compound; case; functional; remark; result
[NbOF4(H2O)]⁻ + HF = [NbF5(OH)]⁻ + H2O (aqueous); -; ωB97M-V/SMD//B3LYP-D4 with 12 explicit outer waters plus a DLPNO-CCSD(T) correction found without them; not checked against measurements, and ωB97M-V/SMD's mean absolute error on binding constants is 1.8 log units; log K value for the reaction at 25 °C -6.1
gaseous GeH2Et2⁺; doublet, cation of: diethylgermane; ωB97X-D3(BJ); -; θ_H-Ge-H 115 deg
uncovered (111) face of CoSi2 with a terminal silicon–cobalt–silicon trilayer; "surface Si atom (bonded to 2 Co and Si, and to O of the adsorbate; 0.1 Å above the adsorbate-free surface's top heavy atom) beside reacted N2O (split into N2 (on Co) and O (on Si)), coverage 0.91 per nm²"; RPBE ΔSCF on r²SCAN+rVV10 geometries; "its lab check passed, but had no case like this; other products may be lower"; "Si 2p3/2 binding energy (referenced to the Fermi level, calibrated to one measured line) 99.26 eV; E_B(Si 2p3/2) − E_B(substrate Si 2p3/2) -0.24 eV"
amorphous oxide with a metal composition of In:Ga:Zn = 1:2:1; "O atom (bonded to 3 In and 1 Zn; 3.80 Å from the defect) at an O vacancy (charge +2; the missing O was bonded to 1 In, 1 Ga and 1 Zn; nearest metals Zn at 2.1 Å, Ga at 2.7 Å, In at 2.9 Å, Zn at 3.4 Å and Ga at 3.5 Å)"; LAK on r²SCAN geometries; "such values missed their lab check; a learned potential made the glass; includes a lasting rearrangement of the glass"; electric quadrupole coupling constant C_Q of the O-17 nucleus -2.63 MHz
amorphous InGaZnO4 of low density (4.75 g/cm³); "O atom (bonded to 2 In and 1 Ga; 3.00 Å from the defect) at interstitial H (charge -1; as H on metal; nearest metals Zn at 1.6 Å, In at 2.5 Å, Zn at 2.7 Å, Zn at 3.0 Å and In at 3.1 Å)"; r²SCAN; "not checked against measurements; a learned potential made the glass; usually not the lowest form at this charge; includes a lasting rearrangement of the glass; without the cell's charged background, about 0.2 eV higher per unit of positive charge; with the core hole its sign may differ"; "initial-state ΔBE(O 1s) vs. the O mean in the defect-free film 0.42 eV; initial-state O 1s core-level binding energy shift relative to the same atom in the defect-free structure 0.18 eV"
Si0.5Ge0.5(100) 2×1 with a single Cl bonded to each dimer atom; "etch step (*Si)SiCl3 + Cl(g) → *Si• + SiCl4(g) (Cl• breaking the last Si-Si back bond; once the site has reacted with 2 Cl2), 1.22 nm² cell"; HSE06-D3(BJ)//r²SCAN+rVV10; "this method missed its lab check on barriers; includes the strain of a crowded layer; one random arrangement of the alloy; other bonds change too; semilocal DFT tends to lower or remove radicals' barriers"; activation energy of the reverse reaction, measured from the adsorbed products 4.67 eV
α-quartz silica; Sn_Si-F_O, charge 0, spin 1/2, about C1 symmetry, nucleus: Si with 4 O at 1.59 to 1.62 Å, 3.31 Å from the atom with the most spin; PBEsol on HSE06 geometries; -; atomic spin population (Voronoi partitioning) 0.006 electrons
bare NiAl(110) surface; intact adsorbed H2O2, coverage 1.08 per nm²; r²SCAN on r²SCAN+rVV10 geometries; at best metastable, as a reacted form is lower; work function of the adsorbate-covered surface 4.79 eV
reaction Ru(C2H5)Cp(CO)* → Ru(C2H5)(CO)* + (Cp)* on Ru(10-11); -; r²SCAN+rVV10//rev-vdW-DF2; "this method puts whole depositions too far uphill; a bond is so stretched that an adsorbate may be little more than its pieces"; ΔE_r (each adsorbed species calculated separately) -0.47 eV
freestanding (011)-oriented monoclinic Hf0.5Zr0.5O2 (P21/c) thin film with a thickness of 8 cation layers; Hf and Zr in alternate planes, with 4 H2O taken up on each face per 38 Å² cell; r²SCAN+rVV10; not checked against measurements; "σ_surf along the 5.11 Å cell vector (tension-positive convention) 0.01 N/m; surface stress σ_s perpendicular to the 5.11 Å cell vector (negative if compressive) 0.24 N/m; magnitude of the shear component of the surface stress along the 5.11 Å axis 0.31 N/m"
the gas-phase ligand exchange SnCl4 + SiH2Cl2 → SnHCl3 + SiHCl3; -; transition-state theory with Eckart tunneling on ωB97M-V//ωB97X-D3(BJ); not checked against measurements; "log10 of the reaction efficiency k/k_coll at 100 °C in the high-pressure limit -24.0; log10 of the reaction efficiency k/k_coll at 200 °C in the high-pressure limit -20.1; log10 of the reaction efficiency k/k_coll at 300 °C in the high-pressure limit -17.6; log10 of the reaction efficiency k/k_coll at 400 °C in the high-pressure limit -15.8"
amorphous HfO2 surface with an OH density of 6.7 nm⁻²; "reaction O-H* + HfCp2Cl2 → O-Hf(C5H5)2Cl* + HCl (HfCp2Cl2 = dichlorobis(cyclopentadienyl)hafnium) at a full inhibitor layer of (dimethylamino)trimethylsilane (bound by SiMe3(NMe2) + H* → SiC3H9* + C2H7N; 2.5 per nm²), 1.19 nm² cell, gas at 10 Pa"; transition-state theory on optB88-vdW//r²SCAN+rVV10; "not checked against measurements; one patch of a glass that a learned potential made; with estimated vibrations"; "log10 of the net turnover frequency in s⁻¹ at 150 °C, neglecting competing reactions -14.4; log10 of the net turnover frequency in s⁻¹ at 250 °C, neglecting competing reactions -11.4; log10 of the net turnover frequency in s⁻¹ at 350 °C, neglecting competing reactions -9.4"
cleavage of the Si–N bond of the silicon nitride cluster model Si(NH2)3-NH2 by HCl in aqueous solution; 3 further explicit waters, etchant at 1 mol/L, its parts already together, direct path with no adduct; DLPNO-CCSD(T)/CBS//B3LYP-D4 plus ωB97M-V/SMD solvation; "this method missed its lab check; the change with temperature is unreliable; a lower path may exist; ωB97M-V's Si-N barriers are far below those from measured etch rates"; base-10 logarithm of the per-bond Eyring rate in s⁻¹ at 80 °C and a pre-associated etchant concentration of 1 mol L⁻¹ 5.7
perovskite modification of AgTaO3; stress-free, space group R-3c, pseudocubic axes a ≤ b ≤ c; LDA; this method missed its lab check; "lattice parameter along the a axis 3.878 Å; unit-cell edge length b 3.878 Å; lattice parameter c 3.878 Å; unit-cell volume per formula unit (V/Z) 58.26 Å3"
W(110) (clean surface); "bis(cyclopentadienyl)dihydridomolybdenum adsorbed on a full inhibitor layer of acetylacetone (enol) (bound by Hacac → C5H7O2* + ½ H2; 2.7 per nm²), less one molecule per cell,, 1.48 nm² cell, gas at 10 Pa"; transition-state theory on rev-vdW-DF2//r²SCAN+rVV10; "not checked against measurements; with estimated vibrations"; log10 of the equilibrium site occupancy (fraction of sites) by the intact molecule at 250 °C, neglecting reactions 0.0
the Σ3 (22-1)/(001)[1-10] asymmetric tilt grain boundary in CsCl-type RuAl; -; r²SCAN; -; "minimum Al-Al distance 2.72 Å; minimum Al–Ru separation 2.47 Å; minimum Ru-Ru distance 2.33 Å"
CHC on Al-terminated theta-CuAl2(001); 1.46 nm² cell; RPBE//rev-vdW-DF2; "not checked against measurements; the surface itself rearranges; may be far too high, as forms that rebuild the surface were set aside"; "ΔE_f per adsorbate at 8.2 nm^-2 vs. CH4(g) and H2(g), mean 4.17 eV; ΔE_f per adsorbate at 9.6 nm^-2 vs. CH4(g) and H2(g), mean 4.26 eV"
the reaction Rh(acac)(cod)(g) + 24 H2O(g) → Rh(s) + 13 CO2(g) + 67/2 H2(g); acac: acetylacetonate, cod: 1,5-cyclooctadiene; r²SCAN+rVV10//rev-vdW-DF2; this method missed its lab check, putting depositions too far uphill; "electronic energy change of the reaction, ΔE 15.06 eV; free energy change of the reaction at 200 °C, 1 bar of each gas -2.37 eV; free energy change of the reaction at 300 °C, 1 bar of each gas -4.74 eV; free energy change of the reaction at 400 °C, 1 bar of each gas -7.21 eV"
Ru4 cluster adsorbed on clean TiC(100); unreacted with the surface; r²SCAN+rVV10; "this method missed its lab check; a much lower form may have been missed; its magnetic state differs between methods"; energy of the heaped or upright form less the flat-lying form 2.91 eV
gaseous RuO2I2⁺; doublet, rearranged, cation of: diiododioxoruthenium; ωB97X-D3(BJ); -; "charge on the Ru atom from Hirshfeld population analysis (HPA) 0.71 e; net charge on each O atom from Hirshfeld population analysis -0.18 e; net charge on each I atom from Hirshfeld population analysis 0.32 e; Hirshfeld spin on Ru 0.07; Hirshfeld ρ_s per O atom 0.04; Hirshfeld ρ_s per I atom 0.43"
bare TiN(100); "reaction MoCl5 → MoCl4* + Cl* at a full inhibitor layer of hexanethiol (bound by HexSH → C6H13S* + ½ H2; 5.6 per nm²), less one molecule per cell,, 1.78 nm² cell, gas at 10 Pa"; transition-state theory on r²SCAN+rVV10; "not checked against measurements; from a constrained structure, not a true saddle; the inhibitors move aside, over an unknown barrier; the top may be a constrained point on the way into the layer; with estimated vibrations"; log10 of the probability of reaction per gas-surface collision at 400 °C -0.1
the gas-phase reaction WF3Cl3 → WF3Cl2 + Cl; -; a collision-limit estimate on r²SCAN-D4//PBE0-D3(BJ); not checked against measurements; "common logarithm of an upper bound on the high-pressure-limit rate constant in s⁻¹ at 200 °C -14.8; common logarithm of an upper bound on the high-pressure-limit rate constant in s⁻¹ at 300 °C -9.2; common logarithm of an upper bound on the high-pressure-limit rate constant in s⁻¹ at 400 °C -5.2"
hydroxylated α-Al2O3(0001) (15.3 bridging OH/nm²); "F atom (bonded to Al; accepting 2 H bonds from O) of intact adsorbed AlMe2F, coverage 0.73 per nm²"; r²SCAN ΔSCF on r²SCAN+rVV10 geometries; not checked against measurements; "core-level F 1s binding-energy shift (relative to F bonded to Al in gaseous AlMe2F) -1.97 eV; initial-state part of the F 1s shift (relative to F bonded to Al in gaseous AlMe2F) -0.78 eV; final-state (screening) part of the F 1s shift (relative to F bonded to Al in gaseous AlMe2F) -1.19 eV"
intact Ge–Ge bond close to the GeO2/Ge(001) interface; 1.1 Å into the Ge from interface 1, total charge 0, reaction: Ge-Ge + H2 → Ge-H + H-Ge; r²SCAN; "one path at one site in one model; the reactants have a lower arrangement; not checked against measurements"; initial-state energy, E_IS, with the lone neutral site and H2 in the gas phase as the energy zero 0.72 eV
clean Nb(110) slab; etch step SF6(g) → 5 F (each on 3 Nb) + SF (on 3 Nb) (SF6 breaking its S-F bond), 1.23 nm² cell; r²SCAN+rVV10; not checked against measurements; "energy of adsorption before the reaction step (negative if bound) -0.23 eV; energy of reaction, separated reactants to product -16.06 eV"
In_Nb in NbSi2(10-12) (Si-terminated, site depth 3.3 Å); -; rev-vdW-DF2; -; "vertical position of In above the clean surface's outermost atoms -3.01 Å; In displacement from the ideal lattice site 0.29 Å; minimum In–Si interatomic distance 2.75 Å; minimum In–Nb interatomic distance 3.14 Å; net Bader charge of In 0.36 e; maximum host-atom displacement Δr_max 0.80 Å"
P_Ta in Al3Ta(110) (Al-terminated, site depth 1.3 Å); P relaxes off the site; r²SCAN+rVV10 on rescaled rev-vdW-DF2 geometries; the same calculation in rev-vdW-DF2 missed its lab check on pure metals; "P-on-Ta defect formation energy E_f (chemical potentials: gas-phase PH3 − 3/2 H2 for P, elemental solid for Ta) 2.07 eV; segregation energy E_seg with respect to the same type of site at a depth of 4.0 Å (negative if this site is favoured) -0.24 eV"
the aqueous cleavage of the Si-N bond of Si(NHSiH3)2(OH)-NHSiH3 (a cluster model of silicon nitride) by water (helped by H3PO4); 3 further explicit waters, etchant at 1 mol/L, associative path; ωB97M-V/SMD//B3LYP-D4; "this method missed its lab check; ωB97M-V's Si-N barriers are far below those from measured etch rates"; "free energy of activation ΔG_act (25 °C, max. rise from reactants or any prior minimum) 54.1 kJ/mol; log₁₀(k_TST/s⁻¹) per bond (25 °C, [etchant] = 1 M) 3.3; log10 of the bimolecular Eyring rate constant per bond (L mol⁻¹ s⁻¹, 25 °C, dilute limit) 3.3"
reaction MoHCp(CO)* → MoH(CO)* + (Cp)* on Mo(110); -; harmonic transition-state theory on rev-vdW-DF2; "this method missed its lab check on barriers; the barrier may be too low, as DFT didn't follow the whole path; a much lower path may exist"; "log10 of the forward rate coefficient in s⁻¹ at 200 °C -3.9; log10 of the forward rate coefficient in s⁻¹ at 300 °C -1.1; log10 of the forward rate coefficient in s⁻¹ at 400 °C 0.8; log10 of the reverse rate constant in s⁻¹ at 300 °C, per site at unit coverages 0.8"
aqueous oxidation of the Si-H bond of Si(SiH3)3-H (a cluster model of silicon) by peracetic acid with HF; 3 further explicit waters, etchant at 1 mol/L, its parts already together, one-step oxidation; B3LYP-D4/C-PCM; "this method missed its lab check; B3LYP-D4 and ωB97M-V disagree, so the saddle may be misplaced"; ΔG at 25 °C from the lower to the upper of the two points defining the ωB97M-V barrier 100.4 kJ/mol
InP (space group F-43m) doped with 7.3×10²⁰ cm⁻³ Ge occupying 3.7% of the In sublattice; periodic array of neutral dopants, at the undoped r2SCAN+rVV10 lattice, site symmetry -43m; r²SCAN; not checked against measurements; "⟨d_NN⟩ around Ge 2.442 Å; displacement of the Ge atom from its ideal lattice site 0.00 Å; avg. NN bond length of the replaced host atom (undoped) 2.549 Å"
H–O pair (neutral atoms, isolated); lowest electronic state found, relative to the separate atoms; scalar-relativistic LDA; not checked against measurements; "interatomic potential at 0.25 Å 146.6 eV; interatomic potential at 0.3 Å 95.78 eV; interatomic potential at 0.35 Å 62.95 eV; interatomic potential at 0.4 Å 41.12 eV; interatomic potential at 0.45 Å 26.32 eV; interatomic potential at 0.5 Å 16.15 eV"